{"formula": "cubic Sn4GeC3", "sg": "P-43m", "xc": "DFT (PBE)", "bulk modulus [GPa]": 91}
{"formula": "monoclinic ordered Ta0.5Nb2.5CN2", "sg": "Cm", "xc": "DFT (PBE)", "energy of formation [eV per atom]": -0.89}
{"formula": "(110) L10 NiPd surface", "sg": "P4/mmm", "case": "slab thickness = 11.5 Å", "xc": "DFT (PBE)", "surface energy [J/m²]": 1.69}
{"formula": "hexagonal VMoN2 (vanadium molybdenum nitride)", "sg": "P-6m2", "xc": "DFT (r2SCAN)", "density of states within about 0.2 eV of the Fermi level [states/eV per atom]": 0.520}
{"formula": "triclinic ordered Sn0.5Si0.25Ge0.25Se2", "sg": "P-1", "xc": "DFT (r2SCAN)", "remark": "doubtful: it includes the strain energy of another functional's geometry", "energy of mixing from SnGeSe4 and SnSiSe4 in the P21/c structure [meV/atom]": 3.681}
{"formula": "Sn3PtSe8", "sg": "C2/m", "xc": "rev-vdW-DF2", "lattice constant a [Å]": 11.84, "lattice constant b [Å]": 7.682, "lattice constant c [Å]": 8.857, "density [g/cm³]": 6.497, "mean distance to the nearest neighbour [Å]": 2.625, "β of the conventional cell [°]": 131.3}
{"formula": "trigonal ordered GaP0.5Sb0.5", "sg": "P3m1", "case": "Pb-on-Ga substitution (next to 3 P and 1 Sb), 1/18 substitution", "xc": "DFT (r2SCAN)", "substitution energy [eV]": 1.25}
{"formula": "(10-10) 4H-silicon carbide surface", "case": "10.7 Å slab, dangling bonds saturated with H", "xc": "PBE0@PBE", "ionization potential [eV]": 5.97}
{"formula": "tetragonal NbAsO5 (niobium oxide arsenate)", "sg": "P4/nmm", "xc": "DFT (PBE)", "static permittivity": 14.2}
{"formula": "(110) tetragonal ordered Sc0.5In0.5N surface", "sg": "P4/mmm", "case": "slab thickness = 6.8 Å", "xc": "r2SCAN+rVV10", "electron affinity [eV]": 3.73}
{"formula": "WTi5C6", "sg": "C2/m", "xc": "DFT (LDA)", "density of states within about 0.4 eV of the Fermi level [states/eV per atom]": 0.274}
{"formula": "orthorhombic GeSc2Te3S", "sg": "Imm2", "xc": "DFT (LDA)", "calculated band gap [eV]": 0.00}